At the r2SCAN level, IrNbP (space group P-62m) shows a ⟨ε2^inter⟩ (800–2500 nm) of 37.

According to r2SCAN, RuNiLaSi2 (space group I-4m2) has a ⟨ε2^inter⟩ (800–2500 nm) of 26.

According to r2SCAN, Ga5Ir4Ru (space group P4/mmm) has a ⟨ε2^inter⟩ (800–2500 nm) of 22.

According to r2SCAN, ZnAgPd6 (space group C2/m) has a ⟨ε2^inter⟩ (800–2500 nm) of 45.

According to r2SCAN, ZnAu3La2Ge4 (space group P-4m2) has a ⟨ε2^inter⟩ (800–2500 nm) of 34.

At the r2SCAN level, Pt2RhNi (space group I4/mmm) shows a ⟨ε2^inter⟩ (800–2500 nm) of 74.

According to r2SCAN, ZnRhNiV (space group P4mm) has a ⟨ε2^inter⟩ (800–2500 nm) of 42.

At the r2SCAN level, Ni9Ti2Zr (space group R-3m) shows a ⟨ε2^inter⟩ (800–2500 nm) of 38.

At the r2SCAN level, SrPd9Sb2 (space group I41/amd) shows a ⟨ε2^inter⟩ (800–2500 nm) of 41.

According to r2SCAN, CaCo2SiC (space group Cmcm) has a ⟨ε2^inter⟩ (800–2500 nm) of 23.

According to r2SCAN, AlHfPt2 (space group P63/mmc) has a ⟨ε2^inter⟩ (800–2500 nm) of 13.

According to r2SCAN, RhZr6Te2 (space group P-62m) has a ⟨ε2^inter⟩ (800–2500 nm) of 40.

At the r2SCAN level, Ag4La3Si4 (space group Immm) shows a ⟨ε2^inter⟩ (800–2500 nm) of 26.

According to r2SCAN, Pd6PtAu5 (space group Cmmm) has a ⟨ε2^inter⟩ (800–2500 nm) of 40.

According to r2SCAN, PtPd2Ni4 (space group Cmmm) has a ⟨ε2^inter⟩ (800–2500 nm) of 53.

According to r2SCAN+U, MnCr2IrO8 (space group Cmmm) has a ⟨ε2^inter⟩ (800–2500 nm) of 7.9.

According to r2SCAN, AuTi4C2 (space group Cmcm) has a ⟨ε2^inter⟩ (800–2500 nm) of 35.

At the r2SCAN+rVV10 level, AgAu2GeTe4 (space group I-42m) shows a ⟨ε2^inter⟩ (800–2500 nm) of 10.

At the r2SCAN level, Sn2In3PtSc3 (space group P-62m) shows a ⟨ε2^inter⟩ (800–2500 nm) of 17.

According to r2SCAN+rVV10, Y8PTe4S3 (space group R-3m) has a ⟨ε2^inter⟩ (800–2500 nm) of 25.

At the r2SCAN+rVV10 level, Y4SbAs2P (space group P2/m) shows a ⟨ε2^inter⟩ (800–2500 nm) of 7.6.

At the r2SCAN level, CuZr2As3 (space group P-4m2) shows a ⟨ε2^inter⟩ (800–2500 nm) of 26.

According to r2SCAN, Eu3Rh8B6 (space group Fmmm) has a ⟨ε2^inter⟩ (800–2500 nm) of 30.

At the r2SCAN level, Hf6BP2 (space group P-62m) shows a ⟨ε2^inter⟩ (800–2500 nm) of 28.

According to r2SCAN, ZnPdRhTi (space group I-4m2) has a ⟨ε2^inter⟩ (800–2500 nm) of 28.

At the r2SCAN level, Mn3HfB2 (space group P6/mmm) shows a ⟨ε2^inter⟩ (800–2500 nm) of 31.

According to r2SCAN, YZnSi (space group P63/mmc) has a ⟨ε2^inter⟩ (800–2500 nm) of 8.1.

According to r2SCAN, Sn2PtSc6 (space group P-62m) has a ⟨ε2^inter⟩ (800–2500 nm) of 27.

According to r2SCAN, VSc2B6 (space group P6/mmm) has a ⟨ε2^inter⟩ (800–2500 nm) of 18.

According to r2SCAN, RhRu3Sc4 (space group I4/mmm) has a ⟨ε2^inter⟩ (800–2500 nm) of 12.

At the r2SCAN level, SnRu5Sc6 (space group Immm) shows a ⟨ε2^inter⟩ (800–2500 nm) of 43.

At the r2SCAN level, ZnCu2Pd6 (space group Fmmm) shows a ⟨ε2^inter⟩ (800–2500 nm) of 32.